DFT results

Compound; Space group; System; Functional; Remark; Electron effective mass m* [m₀]; measured
Pb3Ti2SnO9; Cm; -3% uniaxial strain along [001]; revTPSS; -; 1.31; -
C2H8N6NiS2; P2_1/c; -; MGGAC; -; 3.02; -
La1 O6 Sc2 Y1; P4/mmm; -; DFT (PBEsol); -; 0.58; -
C6H10O6; C2; at 4 GPa; r2SCAN meta-GGA; doubtful; 6.41; -
layered perovskite strontium orthotitanate; -; +4.5% uniaxial strain along [110]; DFT (PBEsol); doubtful; 0.62; -
rock-salt ZnO; Fm-3m; -; HSEsol; -; 0.22; ZnO (P63mc): electron mass = 0.27 m_e (mean value)
In1 O4 Sc1 Zn1; R3m; -; WC; -; 0.26; -
tin disulfide; Fd-3m; +2.4% shear strain between [001] and [110]; HLE16; -; 0.57; -
Hg1 Mg2 S1 Se3 Zn1; Cm; at 3 GPa; DFT (PBEsol); -; 0.14; -
Cd2As3I; C2/c; -1% biaxial strain in the (010) plane; r2SCAN meta-GGA; -; 0.27; -
Hf1 O12 Sr4 Zr3; P4/mmm; at 2 GPa; mBJ; doubtful: the result may have an error that comes from the set-up or the analysis; 0.62; -
Ba2 Na4 S5 Se1 Sn2 Te2; Cm; -; vdW-DF; doubtful; 0.89; -
C14H14N4O4; P-1; at 1 GPa; GLLB-SC; doubtful; 3.16; -
skippenite (Bi2Se2Te); R-3m; +3.6% uniaxial strain along [0001]; rVV10; -; 0.11; -
Ca1 Cd2 Cs2 S4; C2/m; -; HSE06 hybrid DFT; -; 0.29; -
nitrogen; C2/m; at 1 GPa; r2SCAN+D3(BJ); -; 1.74; -
C2 N4 Si1; Pn-3m; +3% biaxial strain in the (001) plane, other dimensions held; r2SCAN meta-GGA; -; 1.15; -
NaAgI6; P-1; +1.5% biaxial strain in the (001) plane, other dimensions held; DFT (PBEsol); -; 0.82; -
C8H6Te2; P2_1/c; -; SOGGA11; doubtful; 2.87; -
Ba1 S1 Sr1 Te1; R3m; -; r2SCAN+rVV10; -; 0.40; -
Ge2 Ni3 Si1 Ti3; Imm2; on the lattice of Ti3Pt3Ge2Si; r2SCAN meta-GGA; doubtful; 1.04; -
BiSbSe4; P-1; -; rev-vdW-DF2; -; 0.15; -
As3 In4 P1 Rb4; P1; -; r2SCAN+SOC; -; 0.22; -
bromine pentafluoride; Cmc2_1; -; OFR2; -; 3.11; -